Calculated properties

formula & space group & system & functional & remark & result & observed \\
\hline
Mn$_2$Bi$_2$O$_3$Se$_2$ & I4/mmm & - & DFT-HSE06 & - & theoretical energy gap 0.69 eV & - \\
ScTb$_2$Ge$_2$ & P4/mbm & - & DFT-r2SCAN & 4f moments left out & largest site-resolved magnetic moment 0.17 μ_B; magnetization 0.06 T; unsigned degree of spin polarisation at E$_F$ 3 %; energy by which FM order is favored over the best competing order 6 meV per magnetic atom & - \\
Ir$_2$RuO$_7$ & C2/c & - & r2SCAN+rVV10 & - & volume per atom 10.4 Å3/atom & - \\
iron orthotantalate & C2/m & - & r2SCAN+U+rVV10 & - & formation energy -2.55 eV/atom & - \\
Mn$_4$B & Pm$\bar{3}$m & - & DFT-r2SCAN & - & theoretical density 5.84 g/cm³; decomposition energy ΔE$_d$ (compound minus competing phases) 156 meV per atom; energy of cohesion 3.85 eV/atom; Fermi-level density of states 0.41 per eV per atom & Mn4B (Fddd): density 6.87 g/cm³ (X-ray density) \\
IrGdO$_3$ & P2$_1$/c & - & DFT-r2SCAN & the magnetic order is undecided & magnetic moment 0.00 μB/atom & - \\
W$_2$BaO$_7$ & P2$_1$/c & - & DFT-r2SCAN & - & formation energy -2.63 eV/atom & - \\
IrAuO$_4$ & P2$_1$/c & - & DFT-r2SCAN & - & formation energy -0.48 eV/atom & - \\
V$_7$Mg$_3$Si$_5$O$_{20}$ & C2/m & - & derived from the RPA on the spins' coupling (on r2SCAN+U's orbitals) & - & E$_{FM}$ − E$_{AFM}$ for the lowest antiparallel configuration (RPA) 284 meV per magnetic atom & - \\
Ga$_2$BeSiN$_4$ & Pc & compare: mixture & BEEF-vdW & - & BEEF-vdW formation energy -0.761 eV/atom; σ(ΔE$_f$) over the BEEF-vdW ensemble 0.159 eV/atom; uncertainty in the energy above the competing-phase mixture 6 meV per atom; proportion of ensemble members predicting it to be more stable than the competing-phase mixture 0.00 % & - \\
In$_5$Ru$_2$Mg$_3$ & R$\bar{3}$m & - & DFT-r2SCAN & - & theoretical density 5.97 g/cm³; decomposition energy ΔE$_d$ (compound minus competing phases) 35 meV per atom; energy of cohesion 3.13 eV/atom; Fermi-level density of states 0.44 per eV per atom & - \\
SnTiO$_4$ & P2$_1$/c & - & r2SCAN+rVV10 & - & theoretical density 5.71 g/cm³; energy of cohesion 5.92 eV/atom & - \\
ScCoCu$_2$O$_5$ & Cmce & - & r2SCAN+U & - & theoretical density 5.51 g/cm³; decomposition energy ΔE$_d$ (compound minus competing phases) 54 meV per atom & - \\
NaCaYTe3 & P3m1 & - & DFT-r2SCAN & - & magnetic moment 0.00 μB/atom & - \\
Zr2Mo2Si & C2/m & - & DFT-r2SCAN & - & volume per atom 17.8 Å3/atom & - \\
Zr$_2$YSe & P4/nmm & spin-unpolarized & DFT-r2SCAN & - & formation energy -0.90 eV/atom & - \\
Ba4TiAs4 & P-43n & gap: HSE06, wavelength: 589, thickness: 500 & r2SCAN with independent particles and HSE06's gap & - & variation of the optical absorption onset with polarisation 0.00 eV; optical absorption coefficient α at 589 nm 24.41 per μm; maximum theoretical power conversion efficiency (PCE) of a solar absorber layer 500 nm thick 29.4 %; independent-particle electronic dielectric constant 8.42 & - \\
OsTcB$_4$ & P$\bar{6}$m2 & - & PBEsol+DMFT at 600 K with a fixed double counting & - & smaller of the magnetic-ion shares of the valence and conduction band edge states in DMFT, taken as 0 when no gap exists or a wide band sets it 0.00 % & - \\
Au$_5$CuSe$_3$ & P$\bar{3}$m1 & - & r2SCAN+rVV10 & - & formation energy 0.10 eV/atom & - \\
Cu$_8$BaTe$_6$S & Pm$\bar{3}$ & - & DFT-r2SCAN & - & magnetic moment 0.00 μB/atom & - \\
GeTeSe$_4$ & P1 & - & r2SCAN+rVV10 & - & magnetic moment 0.00 μB/atom & - \\
V$_4$BeO$_9$ & P4/n & - & r2SCAN+U & - & theoretical energy gap 1.66 eV & - \\
Co2NbSi & P63/mmc & - & DFT-r2SCAN & - & magnetic moment 0.00 μB/atom & - \\
CrTiAs & P$\bar{6}$2m & - & DFT-r2SCAN & - & rigidity modulus 74 GPa; Young's modulus (Y) 183 GPa & - \\
Sc4N & P2/m & - & DFT-r2SCAN & - & formation energy -0.81 eV/atom & - \\
VSnMgCuO$_6$ & P$\bar{1}$ & - & r2SCAN+U & - & volume per atom 11.6 Å3/atom & - \\
V$_2$YO$_5$ & P2$_1$/c & - & r2SCAN+U & - & largest site-resolved magnetic moment 1.37 μ_B; magnetization 0.00 T; energy by which FM order is favored over the best competing order -26 meV per magnetic atom & - \\
Ge$_2$WSe$_7$ & P2 & - & r2SCAN+rVV10 & - & volume per atom 26.6 Å3/atom & - \\
Mg10MnBi6Te2 & P3m1 & - & r2SCAN+rVV10 & - & volume per atom 28.5 Å3/atom & - \\
rock salt barium monoselenide & Fm$\bar{3}$m & - & DFT-r2SCAN & - & rigidity modulus 23 GPa; Young's modulus (Y) 57 GPa & - \\
(100)-oriented FeCuYBaO$_5$ surface & P4mm & - & r2SCAN+U & - & surface energy γ 1.33 J m⁻² & - \\
AlDy$_2$FrO$_5$ & R32 & - & r2SCAN+rVV10 & - & formation energy -3.38 eV/atom & - \\